r2SCAN meta-GGA predicts that BaO (P63mc) has a density of 4.89 g/cm³, an energy above competing phases of 83 meV/atom and a cohesive energy of 5.12 eV/atom. When BaO (Fm-3m) is measured, the cohesive energy is 5.09 eV per atom. When BaO (rock salt, Fm-3m) is measured, the density is 6.001 g/cm³ (296 K, X-ray density).

r2SCAN meta-GGA gives trigonal Au₅Ru₃ (P3m1) a density of 16.66 g/cm³, an energy above competing phases of 106 meV/atom, a cohesive energy of 4.39 eV/atom and a states at Fermi level of 0.44 per eV per atom.